[EAM (force field)] orthorhombic Au3Cu [Pmmn, orthorhombic], ε_biax = +1.6% in the (001) plane: E_strain = 3.199 meV atom⁻¹, average in-plane stress (tensile positive) = 2.153 GPa